First-principles data

According to RPBE-D3//r²SCAN+rVV10, hexafluoroacetylacetone (enol) adsorbed on bare amorphous InGaZnO4 (coverage 0.86 per nm², reacted: split into C5HO2F6 (on In and Zn) and H (on O), 1 O-H bond opened) (remark: not checked against measurements; one small patch, and a learned potential made the glass; other products may be lower) has an energy of reactive adsorption from the gas phase, negative for exothermic adsorption of -1.85 eV.
According to RPBE-D3//r²SCAN+rVV10, SiHMe3 adsorbed on dried amorphous SiO2, with strained, exposed Si and 1.4 free OH per nm² (coverage 0.69 per nm², reacted: split into SiC3H9 (on O) and H (on Si), 1 Si-H bond opened) (remark: the same calculation in r2SCAN+rVV10 missed its lab check; one small patch, and a learned potential made the glass; the surface is metastable, as it has a lower form; other products may be lower) has an energy of reactive adsorption from the gas phase, negative for exothermic adsorption of -2.81 eV.
According to rev-vdW-DF2//r²SCAN+rVV10, SiH₂ on the 2×1 reconstructed Si(100) surface terminated by one H per dimer atom (coverage 0.85 per nm², reacted: its Si on 2 Si, inserted into a surface bond, and in the surface 1 Si-Si bond opened) (remark: not checked against measurements; other products may be lower) has an energy of reactive adsorption from the gas phase, negative for exothermic adsorption of -2.96 eV.
At the RPBE-D3//r²SCAN+rVV10 level, trifluoroacetylacetone (enol) adsorbed on hydroxylated monoclinic HfO2(-111), with 2.3 terminal OH and 2.3 bridging OH per nm² (coverage 0.76 per nm², reacted: split into C5H4O2F3 (on Hf) and H (on O), 1 O-H bond opened) (remark: not checked against measurements; other products may be lower) shows an energy of reactive adsorption from the gas phase, negative for exothermic adsorption of -1.59 eV.
According to vdW-DF2, SiH₂I₂ adsorbed on the bare (111) facet of Rh (coverage 1.01 per nm², reacted: split into SiH (on Rh), H (on Rh) and 2 × I (on Rh), 1 Si-H and 2 I-Si bonds opened) (remark: the same calculation in r2SCAN+rVV10 missed its lab check) has an energy of reactive adsorption from the gas phase, negative for exothermic adsorption of -3.68 eV.
According to r²SCAN+rVV10, atomic O adsorbed on β-Si3N4(10-10) with 4.5 NH2 and 4.5 NH per nm² (coverage 0.76 per nm², reacted: NOH2 (with NH2 from the surface, on Si)) (remark: not checked against measurements; other products may be lower) has an energy of reactive adsorption from the gas phase, negative for exothermic adsorption of -3.42 eV.
According to RPBE, F₂ adsorbed on the bare (110) facet of Mo (coverage 0.89 per nm², reacted: split into 2 × F (on Mo), 1 F-F bond opened) (remark: the same calculation in r2SCAN+rVV10 missed its lab check) has an energy of reactive adsorption from the gas phase, negative for exothermic adsorption of -7.35 eV.
According to r²SCAN+rVV10, HCl on Ge(100)(2×1) with a single OH and a single H on each dimer, the OH groups aligned on one side of the row (coverage 0.78 per nm², reacted: split into Cl (on Ge) and OH2 (with OH from the surface, unbound), 1 Cl-H bond opened) (remark: not checked against measurements; other products may be lower) has an energy of reactive adsorption from the gas phase, negative for exothermic adsorption of -1.23 eV.
At the HSE06-D3//r²SCAN+rVV10 level, CF₃COOH/α-Al₂O₃(0001) (clean surface) (coverage 0.73 per nm², reacted: split into C2O2F3 (on Al) and H (on O), 1 O-H bond opened) (remark: not checked against measurements; other products may be lower) shows an energy of reactive adsorption from the gas phase, negative for exothermic adsorption of -2.49 eV.
At the r²SCAN+rVV10 level, SiMe2(NMe2)2 adsorbed on bare Ta(110) (coverage 0.81 per nm², reacted: split into SiC4H12N (on Ta), C2H5N (on Ta) and H (on Ta), 1 Si-N and 1 C-H bonds opened) (remark: this method missed its lab check; other products may be lower) shows an energy of reactive adsorption from the gas phase, negative for exothermic adsorption of -4.66 eV.
According to rev-vdW-DF2//r²SCAN+rVV10, ZnMe2 adsorbed on bare wurtzite ZnO(10-10) (coverage 0.75 per nm², reacted: split into ZnCH3 (on O) and CH3 (on Zn), 1 Zn-C bond opened) (remark: not checked against measurements; other products may be lower) has an energy of reactive adsorption from the gas phase, negative for exothermic adsorption of -1.22 eV.
According to vdW-DF2, HBr adsorbed on TiN(111), with a full layer of NH in the places of the next N (coverage 1.08 per nm², reacted: split into Br (unbound) and H (on N), 1 Br-H bond opened) (remark: not checked against measurements; an idealized termination; other products may be lower) has an energy of reactive adsorption from the gas phase, negative for exothermic adsorption of -0.68 eV.
At the rev-vdW-DF2//r²SCAN+rVV10 level, SiH3(NMe2) adsorbed on bare Si0.5Ge0.5(100), with buckled dimers (p(2×2)) (coverage 0.82 per nm², reacted: split into SiH3 (on Ge) and C2H6N (on Si), 1 Si-N bond opened) (remark: the same calculation in r2SCAN+rVV10 missed its lab check; one random arrangement of the alloy; other products may be lower) shows an energy of reactive adsorption from the gas phase, negative for exothermic adsorption of -1.77 eV.
At the HSE06-D3//r²SCAN+rVV10 level, 1,3-dimethylimidazol-2-ylidene adsorbed on hydroxylated anatase TiO2(001), with 4.7 terminal OH per nm² (coverage 0.78 per nm², reacted: C5H9N2 (with H from the surface, unbound)) (remark: not checked against measurements; the real surface's reconstruction is left out; other products may be lower) shows an energy of reactive adsorption from the gas phase, negative for exothermic adsorption of -2.28 eV.
At the ωB97M-V//r²SCAN+rVV10 level, HCOOH adsorbed on hydroxylated monoclinic ZrO2(-111), with 4.5 bridging OH per nm² (coverage 0.75 per nm², reacted: split into CHO2 (on Zr) and H (on O), 1 O-H bond opened) (remark: not checked against measurements; other products may be lower) shows an energy of reactive adsorption from the gas phase, negative for exothermic adsorption of -2.37 eV.
At the ωB97M-V//r²SCAN+rVV10 level, atomic F adsorbed on GaN(0001), with NH2 on three in four of the top Ga atoms and NH3 on the rest (coverage 0.95 per nm², reacted: HF (with H from the surface, unbound)) (remark: not checked against measurements; the slab has an unscreened polarization field; other products may be lower) shows an energy of reactive adsorption from the gas phase, negative for exothermic adsorption of -1.84 eV.
At the rev-vdW-DF2//r²SCAN+rVV10 level, acetic acid adsorbed on bare hexagonal La2O3(0001) (coverage 0.83 per nm², reacted: split into C2H3O2 (on La) and H (on O), 1 O-H bond opened) (remark: other products may be lower) shows an energy of reactive adsorption from the gas phase, negative for exothermic adsorption of -1.63 eV.